A Pt-on-Ni substitution in Ca4NiO6 [R-3c] (1 in every 4 substituted) was studied in DFT-HSE06 (remark: doubtful: it includes the strain energy of another functional's geometry), where its substitution energy equals 0.33 eV.
LaRuIn [P-62m] was studied in PET-OMAD-S (machine-learned potential), where its bulk elastic modulus equals 94 GPa.
a (10-10)-oriented BaZrPd2Sb2 surface [P-3m1] (11.8 Å thick) was studied in DFT-r2SCAN, where its work function Φ equals 4.13 eV.
Within DFT-r2SCAN, neutral Ti on the Hf site in HfTiAl4 [F-43m] (supercell size: 48 atoms, reference: pure elements) is found to have a ΔEf of 0.37 eV.
The (001) surface of Ta5NbMo6 [Immm] (20.3 Å film) was studied in DFT-HSE06, where its calculated band gap equals 0.00 eV.
a (110)-oriented Heusler TiPd2Sn surface [Fm-3m] (6.8 Å thick) was studied in DFT-HSE06, where its work function Φ equals 4.41 eV.
A neutral Cr vacancy (site 1 of 3) in V3Cr5 [Cmmm] (32-atom cell, V-rich) was studied in SevenNet-0 (machine-learned potential), where its ΔEf equals 1.89 eV.
Within DFT-PBEsol, the (100) surface of K5HBr4 [I4/mmm] (9.2 Å film) is found to have a valence band maximum below the vacuum level of 4.48 eV.
a (001)-oriented Mg4YAg surface [Pmma] (15.3 Å thick) was studied in DFT-HSE06, where its density of states within about 0.2 eV of the Fermi energy equals 0.504 states/eV per atom.
A Sn-on-Al substitution in InAlSbAs [P3m1] (1 in every 9 substituted) was studied in DFT-r2SCAN, where its length of lattice vector a equals 4.363 Å, its cell length c equals 7.137 Å, its average distance from the dopant site to its 4 nearest neighbors equals 2.796 Å and its volume change per atom equals 1.732 %.
Within AM05, LaAg2Al2 [I4/mmm] is found to have a density of states within about 0.4 eV of the Fermi energy of 0.629 states/eV per atom.
Within DFT-PBEsol, Y3LuS3O4 [Amm2] is found to have a ΔHf of -2.98 eV/atom.
HfCu2Si2 [I4/mmm] was studied in PET-MAD-S 1.6 (machine-learned potential) (remark: without LO-TO splitting), where its highest optical phonon frequency at Γ equals 554 cm^-1.
Within DFT-HSE06, Al substituting for Pd in VPd3 [Pm-3m] (1 in 24) is found to have a density of states within about 0.4 eV of the Fermi energy of 0.275 states/eV per atom, a spin polarisation of the electronic states near the Fermi level of 23.52 %, a total spin magnetic moment of the cell of 15.37 Bohr magnetons and a maximum spin magnetic moment on a single atom of 2.000 Bohr magnetons.
A (101) film of Zr6C2N (about 10 Å thick ({301} on the underlying tetragonal axes)) was studied in DFT-HSE06 (remark: doubtful: this k-mesh is coarse for a metal), where its work function Φ equals 3.13 eV.
Within B3LYP, zincblende InSb is found to have a calculated energy of the lowest unoccupied state relative to the highest occupied state of 0.731 eV.